Computed values

interfacial O in the coincidence cell of Cu(111) on Ta-terminated trigonal Ta2N(0001), interfacial solute density of one atom per 0.72 nm², 13:9 surface cells in coincidence at 13.9°, Ta2N side strained by -1.2% and -1.2% | RPBE (remark: not checked against measurements; an idealized interface, with no sites tried inside the Ta2N) | segregation energy from interstitial solution in bulk copper to the energetically most favourable site (negative if bound) -2.52 eV
cubic boron arsenide, point defect Cl_As, defect conc. 1E20/cm³, zero charge, 2 unpaired e⁻, temp. 300 K, relaxation-time approx. | r²SCAN + T-matrix and Boltzmann transport (remark: this method missed its lab check; leaves out scattering by the defect's spin or reorientation) | upper cutoff frequency for 50% of the cumulative phonon thermal conductivity 2.6 THz | phonon mean free path at 50% cumulative thermal conductivity 250 nm
corundum (alumina), point defect Cu_Al, charge -1, spin 1/2, about C1 symmetry, nucleus: Cu with 6 O at 1.92 to 2.16 Å, part of the defect and with the most spin | HSE06 (remark: transition-metal guests' couplings missed their lab check; the orbital term is left out, and may be large) | b(⁶³Cu) in A∥ = a + 2b 303 MHz
Ru(0001), with a quarter layer of O in hcp hollows (2×2), surface Ru atom (bonded to H, O and 9 Ru, and to B of the adsorbate; 1.0 Å below the adsorbate-free surface's top heavy atom) beside intact adsorbed BH3, coverage 0.99 per nm² | r²SCAN+rVV10 (remark: at best metastable, as a reacted form is lower) | internuclear distance of the ruthenium-hydrogen bond 1.71 angstrom | internuclear distance of the ruthenium-oxygen bond 2.06 angstrom | min. Ru-Ru bond distance 2.59 angstrom | largest bond length d(Ru–Ru) 2.87 angstrom | interatomic distance of the Ru-B bond (substrate to adsorbate) 2.22 angstrom
dissociative ionization of gaseous SnH3(NH2) into SnH2(NH2) + H⁺ + 2 e⁻ by electron impact | ωB97M-V//ωB97X-D3(BJ) (remark: not checked against measurements) | 0 K thermochemical limit for the reaction 16.53 eV
Cr interstitial within a freestanding 2H-MoS2 monolayer | r²SCAN+rVV10 (remark: the same atoms are lower as another defect; not checked against measurements) | binding energy of the free neutral atom to the sheet (positive if bound) -0.21 eV
the gas-phase dissociative electron attachment e⁻ + CoCl(NH2) → Co(NH2)⁻ + Cl | PBE0-D3(BJ)//ωB97X-D3(BJ) (remark: not checked against measurements) | 0 K thermochemical limit for the reaction 3.61 eV
SiCl4 adsorbed on AlN(10-10), with one OH on each top Al and one H on each top N, coverage 1.08 per nm², intact | r²SCAN+rVV10 (remark: not checked against measurements; the surface is metastable, as it has a lower form; at best metastable, as a reacted form is lower in r2SCAN+rVV10) | E_ads (negative for stable adsorption) -0.62 eV